First-principles data

Calculations on (111)-oriented polar orthorhombic ZrO2 (space group Pca2_1) between short-circuited (0001)-oriented ruthenium electrodes (6 cation planes thick, hcp Ru strained to fit the film, abrupt single-domain model, polarization counted from cubic fluorite, with 1 O removed for each outermost cation at its top interface, polarized away from the top interface, planes counted from the interface that the polarization points away from) with r2SCAN+rVV10 (remark: not checked against measurements) yield an out-of-plane polar cation–anion displacement δz in cation plane 2 of 0.20 Å, an out-of-plane polar cation–anion displacement δz in cation plane 3 of 0.20 Å, an out-of-plane polar cation–anion displacement δz in cation plane 4 of 0.20 Å, an out-of-plane polar cation–anion displacement δz in cation plane 5 of 0.20 Å and an out-of-plane polar cation–anion displacement δz in cation plane 6 of 0.25 Å. Calculations on a shorted capacitor of polar (Pca21) Hf0.5Zr0.5O2 (001) between ZrN(001) electrodes (8 cation planes thick, ordered alloy, rock-salt ZrN strained to fit the film, abrupt single-domain model, polarization counted from cubic fluorite, polarized from bottom to top, with one O moved from the film's outermost layer into the electrode at the top interface, one per 53 Å², neutral cell, planes counted from the interface that the polarization points away from) with r2SCAN+rVV10 (remark: not checked against measurements) yield an out-of-plane polar cation–anion displacement δz in cation plane 2 of 0.35 Å, an out-of-plane polar cation–anion displacement δz in cation plane 3 of 0.28 Å, an out-of-plane polar cation–anion displacement δz in cation plane 4 of 0.29 Å, an out-of-plane polar cation–anion displacement δz in cation plane 5 of 0.29 Å, an out-of-plane polar cation–anion displacement δz in cation plane 6 of 0.29 Å and an out-of-plane polar cation–anion displacement δz in cation plane 7 of 0.28 Å.